DFT results

We ran r2SCAN on a freestanding 0.83 nm thick membrane with (110) surface orientation, made of PtAl2 (Fm-3m) (number of atomic layers: 4, T: 300 K, transport axis: [1-10]) (remark: not checked against measurements) and found that its ballistic-limit G/W (chemical potential shift Δμ = -0.2 eV) is 6.80 G₀/nm, its ballistic-limit G/W (chemical potential shift Δμ = -0.1 eV) is 7.42 G₀/nm, its ballistic-limit G/W (chemical potential shift Δμ = +0.1 eV) is 7.09 G₀/nm and its ballistic-limit G/W (chemical potential shift Δμ = +0.2 eV) is 8.09 G₀/nm.
When a freestanding 1.12 nm thick membrane with (110) surface orientation, made of W (Im-3m) (5 atomic planes, ordered array of 7 Cl adatoms per nm² on the upper surface, at 300 K, current flow in the [001] direction) is calculated with PBEsol on rescaled r²SCAN geometries (remark: not checked against measurements; the adsorbed atoms are so close that they probably repel and overlap), the ballistic-limit G/W (chemical potential shift Δμ = -0.2 eV) is 12.8 G₀/nm, the ballistic-limit G/W (chemical potential shift Δμ = -0.1 eV) is 12.1 G₀/nm, the ballistic-limit G/W (chemical potential shift Δμ = +0.1 eV) is 12.7 G₀/nm and the ballistic-limit G/W (chemical potential shift Δμ = +0.2 eV) is 14.3 G₀/nm.
When a freestanding 2.95 nm thick membrane with (110) surface orientation, made of WSi2 (I4/mmm) (number of atomic layers: 13, T: 300 K, transport axis: [1-1-1]) is calculated with PBEsol + non-self-consistent spin-orbit coupling on rescaled r²SCAN geometries (remark: not checked against measurements), the ballistic conductance per unit width is 9.02 G₀/nm, the ballistic conductance normalised to cross-sectional area is 0.237 ×10¹⁵ S/m², the ballistic conductance per unit area relative to bulk is 1.45 and the fraction of bulk conductivity at the same constant scattering time is 0.751.
We ran RPBE on rescaled r²SCAN geometries on a free-standing 1.17 nm thick (10-10) film of Ru (P63/mmc) (10 atomic layers, both faces Ru-terminated and cut 0.78 Å above the next layer, with 8.7 F atoms/nm² adsorbed in an ordered layer on the top face, 300 K, current along [0001]) (remark: not checked against measurements; functionals differ widely on its moments) and found that its ballistic-limit G/W (chemical potential shift Δμ = -0.2 eV) is 13.7 G₀/nm, its ballistic-limit G/W (chemical potential shift Δμ = -0.1 eV) is 13.7 G₀/nm, its ballistic-limit G/W (chemical potential shift Δμ = +0.1 eV) is 13.6 G₀/nm and its ballistic-limit G/W (chemical potential shift Δμ = +0.2 eV) is 16.2 G₀/nm.
When a freestanding 3.09 nm thick membrane with (010) surface orientation, made of TiSi2 (Fddd) ([100] transport at 300 K, thickness of 45 atomic layers, both outermost layers Si, each 0.72 Å from the subsurface Ti layer as cut, lattice parameters ordered a < b < c) is calculated with PBEsol on rescaled r²SCAN geometries (remark: not checked against measurements), the ballistic conductance per unit width is 23.4 G₀/nm, the ballistic conductance normalised to cross-sectional area is 0.591 ×10¹⁵ S/m², the ballistic conductance per unit area relative to bulk is 0.878 and the fraction of bulk conductivity at the same constant scattering time is 0.683.
When a freestanding 1.48 nm thick membrane with (110) surface orientation, made of OsAl (Pm-3m) (number of atomic layers: 7, T: 300 K, transport axis: [001]) is calculated with RPBE on rescaled r²SCAN geometries (remark: not checked against measurements), the ballistic conductance per unit width is 22.1 G₀/nm, the ballistic conductance normalised to cross-sectional area is 1.14 ×10¹⁵ S/m², the ballistic conductance per unit area relative to bulk is 0.928 and the fraction of bulk conductivity at the same constant scattering time is 0.701.
We ran r2SCAN on a free-standing 2.34 nm thick (001) film of TaAs (I41md) (16 atomic layers, unlike faces with the top one Ta-terminated, 300 K, current along the more conductive in-plane <100> axis) (remark: not checked against measurements; a lower magnetic state may have been missed; the relaxation wasn't fully converged; magnetic here, unlike the bulk, perhaps spuriously) and found that its ballistic conductance per unit width is 6.18 G₀/nm, its ballistic conductance normalised to cross-sectional area is 0.204 ×10¹⁵ S/m², its ballistic conductance per unit area relative to bulk is 5.01, its fraction of bulk conductivity at the same constant scattering time is 3.82 and its majority-spin fraction of the ballistic conductance is 47 %.
We ran r2SCAN on a freestanding 0.64 nm thick membrane with (110) surface orientation, made of Nb3Al (Pm-3n) (atomic layers: 7, termination: Nb on Al (both faces), unrelaxed first interlayer spacing: 0.92 Å, temperature: 300 K, current direction: [1-10]) (remark: not checked against measurements) and found that its ballistic-limit G/W (chemical potential shift Δμ = -0.2 eV) is 5.28 G₀/nm, its ballistic-limit G/W (chemical potential shift Δμ = -0.1 eV) is 4.67 G₀/nm, its ballistic-limit G/W (chemical potential shift Δμ = +0.1 eV) is 3.29 G₀/nm and its ballistic-limit G/W (chemical potential shift Δμ = +0.2 eV) is 3.54 G₀/nm.